Computed values

Crystal; Space group; Case; Method; Remark; Result
gallium monoarsenide (GaAs); F-43m, No. 216; constant hydrostatic P = 8 GPa, tension ∥ [100], other σij relaxed, σ and ε referenced to the state under P alone; PBEsol; -; "tensile stress (true) at 1% extension 0.84 GPa; tensile stress (true) at 2.5% extension 2.17 GPa; tensile stress (true) at 5% extension 4.60 GPa; tensile stress (true) at 7.5% extension 7.16 GPa; tensile stress (true) at 10% extension 9.82 GPa; tensile stress (true) at 12.5% extension 12.5 GPa"
CH3C-covered Co(0001); -; simulation cell of 0.85 nm² in the surface plane; optB88-vdW//rev-vdW-DF2; not checked against measurements; "mean formation energy per adsorbate at 1.2 per nm², against CH4(g) and H2(g) 1.34 eV; mean formation energy per adsorbate at 3.5 per nm², against CH4(g) and H2(g) 1.32 eV; mean formation energy per adsorbate at 4.7 per nm², against CH4(g) and H2(g) 1.32 eV; mean formation energy per adsorbate at 5.9 per nm², against CH4(g) and H2(g) 1.33 eV; mean formation energy per adsorbate at 7.1 per nm², against CH4(g) and H2(g) 1.33 eV; mean formation energy per adsorbate at 8.2 per nm², against CH4(g) and H2(g) 1.39 eV"
diamond-structure Ge (Fd-3m) in which N replaces 1.85% of the atoms (N_N = 8.1×10²⁰ cm⁻³); -; periodic neutral impurities, r2SCAN lattice of the undoped host; r2SCAN; -; "average relative lattice constant change expected on relaxing the supercell -0.551 %; linear lattice strain per unit dopant concentration -6.81 Å3"
stepped W(110) surface with a single Ir adatom at a close-packed step; -; -; transition-state theory on PBEsol with r²SCAN+rVV10's prefactor; the same calculation in r2SCAN+rVV10 missed its lab check on barriers; "per-path rate constant for hopping along the foot of the step at 25 °C 2.3 s⁻¹; per-path rate constant for hopping along the foot of the step at 100 °C 580 s⁻¹; per-path rate constant for hopping along the foot of the step at 250 °C 320000 s⁻¹; per-path rate constant for hopping along the foot of the step at 400 °C 1.1e+07 s⁻¹"
indium monophosphide (InP); -; substitutional gold on the indium site, 1E20 defects/cc, defect charge -2, free-carrier scattering off; PBEsol (partly with r²SCAN force constants) + T-matrix and Boltzmann transport; the same calculation in r2SCAN missed its lab check on dopants that give free carriers; κL (300 K, defect mass perturbation only) 26.2 W m⁻¹ K⁻¹
gas-phase EI fragmentation TeO2F2 + e⁻ → [TeO2F]⁺ (rearrangement ion) + F + 2e⁻; -; -; r²SCAN-D4//ωB97X-D3(BJ); not checked against measurements; 0 K thermochemical threshold energy 13.39 eV
TiCl4 on a fluorinated rutile SnO2(110) slab with 4.7 terminal and 4.7 bridging F per square nanometre; -; 0.78 intact molecules per nm²; r²SCAN+rVV10; "not checked against measurements; the gap nearly closes, so it's sensitive to the cell and method; depends on the slab's thickness"; E_ads (negative for stable adsorption) -0.56 eV
beta-Si3N4; P63/m; Br on N's site, on the 2c site with 3 Si neighbours at a mean 1.73 Å; r2SCAN; -; "Q_Bader(Br), q = +2 -0.83 e; Q_Bader(Br), q = +1 -0.80 e; Q_Bader(Br), q = 0 -0.79 e"
monoclinic hafnium(IV) oxide; P21/c, No. 14; substitutional manganese on the hafnium site, energetically preferred configuration in each charge state; DD-r²SCAN; "the supercell may bias an open shell's anisotropy; not checked against measurements"; "minimum principal component of the elastic dipole tensor for q = 0 (positive = expansive) -17.6 eV; intermediate principal elastic dipole component, charge 0 (sign convention: positive = expansive) -6.7 eV; maximum eigenvalue of the elastic dipole tensor Pij for q = 0 (positive = expansive) -1.2 eV"
Cp adsorbed on Rh(111) precovered with 9.9 O per nm²; -; simulation cell of 1.01 nm² in the surface plane; optB88-vdW//rev-vdW-DF2; "the same calculation in rev-vdW-DF2 missed its lab check on clean surfaces; the search may have missed a lower arrangement of the layer"; "formation energy relative to CH4(g) and H2(g) 5.00 eV; change in E_ads with respect to the pristine surface (positive = less strongly bound) 1.31 eV"
the reaction MoI3* → MoI2* + I* on Mo(111); -; -; non-spin-polarized r²SCAN+rVV10//rev-vdW-DF2 in VASP; "the same calculation in rev-vdW-DF2 missed its lab check; these minima needn't be the lowest"; "forward activation energy from the local minimum immediately preceding the transition state 0.383 eV; reverse activation barrier from the local minimum immediately after the transition state 0.031 eV"
amorphous InGaZnO4 of low density (5.53 g/cm³); -; Zn atom (bonded to 4 O at 1.90 to 2.05 Å), defect-free, quenched sample 4; LAK on r²SCAN geometries; "such values missed their lab check; a learned potential made the glass"; C_Q (e²qQ/h) of ⁶⁷Zn 23.5 MHz
TiP-type zirconium monoarsenide; P63/mmc, No. 194; geometry optimized at the r²SCAN level; r²SCAN + Boltzmann transport with a constant mean free path; not checked against measurements; "orbital contribution to the transverse MR ratio (3-axis avg., B·λ = 100 T·nm) 4.0 %; orbital contribution to the transverse MR ratio (3-axis avg., B·λ = 1000 T·nm) 99 %; longitudinal orbital magnetoresistance Δρ/ρ at Bℓ = 100 T nm, averaged over three axes 2.2 %; longitudinal orbital magnetoresistance Δρ/ρ at Bℓ = 1000 T nm, averaged over three axes 34 %"
(2×1)-reconstructed Si(100) surface with one Si–OH and one Si–H per dimer, all Si–OH on the same side of the row; -; "Cl atom (bonded to Mo; one of 2 alike) of intact adsorbed MoO2Cl2, adsorbate coverage of 0.85 per nm²"; r²SCAN on r²SCAN+rVV10 geometries; at best metastable, as a reacted form is lower; "Bader charge on Cl in the ground state -0.53 e; CLS_max − CLS_min for Cl 2p3/2 over like atoms (initial state) 0.17 eV"
gas-phase dissociative ionization e⁻ + Rh(OMe)2 → Rh(OMe)⁺ (rearranged) + OCH3 + 2 e⁻; -; -; PBE0-D3(BJ)//ωB97X-D3(BJ); not checked against measurements; 0 K thermochemical threshold energy 10.12 eV
chemisorbed H atom on cyclopentadienyl-modified Ru(0001) (1.3 ligands/nm²); -; simulation cell of 1.59 nm² in the surface plane; optB88-vdW//rev-vdW-DF2; the same calculation in rev-vdW-DF2 missed its lab check on clean surfaces; E_f [reference species: H2(g)] -0.55 eV
wurtzite GaN containing 41.7 at.% indium relative to total cations; -; fully relaxed, one Ga28In20N48 SQS, lowest unconstrained polarization switching pathway found for 48 f.u.; r²SCAN+rVV10; -; "volume per cation at the transition state 26.51 Å3; c/a ratio at the saddle point 1.643; computed band-gap energy (at the transition state) 1.07 eV"
appearance of F⁺ from gaseous ZnFCl under electron impact (co-products: ZnCl + 2 e⁻); -; -; CCSD(T)//ωB97X-D3(BJ); not checked against measurements; 0 K thermochemical threshold energy 22.61 eV
reactant complex for gas-phase abstraction from IrCl(CO)3 by atomic hydrogen to give Ir(CO)3 and HCl; -; S = 1/2; ωB97X-D3(BJ); -; "entropy change from the isolated reactants at 298 K and 1 bar -101.1 J/(mol K); iridium–hydrogen interatomic distance for the additional bond joining the reactants 1.60 Å; Mayer bond order of the additional Ir–H bond between the two reactants 0.81; q_Hirshfeld (first reactant fragment) 0.03 e; net unpaired spin population on the atoms from the first reactant 0.88"
copper (Cu); Fm-3m, No. 225; Mo-O pair (Mo on Cu's site and interstitial O), supercell size: 108 sites; r2SCAN; not checked against measurements; maximum binding energy among the configurations examined (attraction positive) 0.687 eV
O vacancy holding one H in amorphous Ga-Zn oxide (Ga:Zn = 1:5); -; averaged across sites; HISS + transition-state theory with r²SCAN prefactors; "a learned potential made the glass; not checked against measurements"; "log10 hopping rate [s⁻¹], easiest (lowest-Ea) H hop among metals, charge +1, 100 °C -7.6; log10 hopping rate [s⁻¹], easiest (lowest-Ea) H hop among metals, charge +1, 250 °C -1.5; log10 hopping rate [s⁻¹], easiest (lowest-Ea) H hop among metals, charge +1, 400 °C 1.8"
reaction 13 Al(CH3CH(CH2)CH3)3(g) + 9/2 [Cu(Me-amd)]2(g) → Cu9Al4(s) + 9 Al(CH3CH(CH2)CH3)2(Me-amd)(g) + 21 CH3C(CH2)CH3(g) + 21/2 H2(g); -; Me-amd: N,N'-dimethylacetamidinate; RPBE//rev-vdW-DF2; this method missed its lab check, putting depositions too far uphill; "electronic contribution to the reaction energy -7.65 eV; free energy change of the reaction at 200 °C, 1 bar of each gas -26.93 eV; free energy change of the reaction at 300 °C, 1 bar of each gas -30.35 eV; free energy change of the reaction at 400 °C, 1 bar of each gas -33.79 eV"
single gas-phase pair of neutral S and Rh atoms; -; unrestricted formalism, lowest electronic state obtained; scalar-relativistic r²SCAN; spin-contaminated, so the true ground state's may differ; net number of unpaired spins at a separation of 0.3 Å 3
substitutional Sb on one Si site 4.5 Å below the Si-terminated CoSi2(111) surface; -; -; RPBE on rescaled rev-vdW-DF2 geometries; "the same calculation in rev-vdW-DF2 missed its lab check on pure metals; the thin clean slab is slightly more stable with its upper planes slid"; "Sb-on-Si defect formation energy E_f (chemical potentials: gas-phase SbH3 − 3/2 H2 for Sb, elemental solid for Si) 0.73 eV; energy of segregation from the corresponding site 6.1 Å deep to this site (negative if favorable) 0.01 eV"